{"formula": "Zn-O bond cleavage in Zn(OH)(H2O)2-OZn(OH)(H2O)2 (a cluster model for In, Ga, Zn or Sn oxides such as IGZO or ITO) by H2PO4⁻ in aqueous solution", "case": "3 additional explicit H₂O, etchant at 1 mol L⁻¹, path starting with binding of the new group at the metal center", "xc": "ωB97M-V/SMD//B3LYP-D4", "remark": "this method missed its lab check; includes the metal's uptake of water; the metal may hold too few waters; forms with a further bridge, which can be much lower, were left out", "Gibbs energy of the first transition state relative to the separated reactants (Zn-O forms, 25 °C) [kJ/mol]": -20.8, "Gibbs energy of the second intermediate relative to the separated reactants (with the bond whole and a new group other than water on the metal, 25 °C) [kJ/mol]": -28.4, "Gibbs energy of the third transition state relative to the separated reactants (Zn-O breaks, 25 °C) [kJ/mol]": -21.4, "Gibbs energy of the product complex relative to the separated reactants (25 °C) [kJ/mol]": -36.7}
{"formula": "Co/Si-terminated CoSi2(110) with adsorbed CoH", "xc": "rev-vdW-DF2", "shortest bond from adsorbate Co to surface Si [Å]": 2.38, "shortest bond from adsorbate Co to surface Co [Å]": 2.65, "Co-H bond length within the adsorbate [Å]": 1.49}
{"formula": "reaction SiH3N(CH3)2* → SiH2N(CH3)2* + H* on Si-terminated NiSi2(111) precovered with 7.8 CO per nm²", "case": "1.15 nm² surface supercell", "xc": "harmonic transition-state theory on rev-vdW-DF2", "remark": "this method missed its lab check on clean surfaces' barriers; the surface itself rearranges; an adsorbed state may be short-lived; the layer has a lower arrangement that the search missed; the layer is metastable; may be too fast, as any rise to the separated fragments isn't counted", "log10 of the forward rate constant in s⁻¹ (200 °C)": 4.2, "log10 of the forward rate constant in s⁻¹ (300 °C)": 5.7, "log10 of the forward rate constant in s⁻¹ (400 °C)": 6.8}
{"formula": "Si vacancy near the interface of SiO2 on the (1-100) face of 4H-SiC", "case": "4H-SiC region, 5.6 Å from interface no. 2, 4 C in the site's first coordination shell", "xc": "HSE", "remark": "one site in one model; this method missed its lab check", "isotropic C-13 hyperfine coupling of the atom with the most spin (charge state -3) [MHz]": 132.5}